DFT results

rSCAN gives NaAlSiTe4 (I-4) a formation energy of -0.50 eV atom⁻¹.
MS-PBEl gives Cu₄Al (I4/m) a formation energy of -0.19 eV atom⁻¹.
LDA predicts that Rb2LiNiF6 (Fm-3m) (spins ferromagnetic) has a formation energy of -2.59 eV atom⁻¹.
HSE06 gives BaAsBS₄ (C2/m) a formation energy of -0.96 eV atom⁻¹.
r2SCAN gives Ti₄VGa₃ (I4/mmm) a formation energy of -0.44 eV atom⁻¹.
rev-vdW-DF2 gives LuZnPTe (R-3m) a formation energy of -0.81 eV atom⁻¹.
r2SCAN gives Ba₂IrRhTa₂F₂ (P-4m2) a formation energy of -1.32 eV atom⁻¹.
rVV10 predicts that TaMo2Se2Te4 (P3m1) has a formation energy of -0.34 eV atom⁻¹.
OFR2 predicts that TiFeAs (P-62m) has a formation energy of -0.67 eV atom⁻¹.
r²SCAN+D3(BJ) predicts that C₆H₇NO₃ (P2₁/m) has a formation energy of -0.33 eV atom⁻¹.
PET-OMat-S (machine-learned potential) predicts that ordered LaPd₂As₁.₅Sb₀.₅ (P-4m2) has a formation energy of -0.90 eV atom⁻¹.
r²SCAN+SOC gives ReW3S4Se4 (Imm2) (remark: doubtful: it includes the strain energy of another functional's geometry) a formation energy of -0.62 eV atom⁻¹.